DFT results

Nb3P4 [Immm]
functional: r2SCAN meta-GGA
density of states within about 0.2 eV of the Fermi level: 0.411 states/eV per atom

TlCuO2 [P63/mmc, No. 194], +1.5% (0001) biaxial strain
functional: r2SCAN meta-GGA
remark: doubtful: the average over energy may be far from the value at the Fermi level itself, and can even change the other way
density of states within about 0.2 eV of the Fermi level: 0.576 states/eV per atom

YCo2As2 [I4/mmm, No. 139]
functional: HSE06 hybrid DFT
density of states within about 0.2 eV of the Fermi level: 0.252 states/eV per atom
spin polarisation near the Fermi level: -6.05 %
largest spin moment on one atom: 1.148 μB

Hf2TiSe6 [R-3]
functional: rev-vdW-DF2
density of states within about 0.2 eV of the Fermi level: 0.144 states/eV per atom